trigonal NbHf3C2Si2 (P3m1); LDA; density of states within about 0.4 eV of the Fermi energy 0.408 states/eV per atom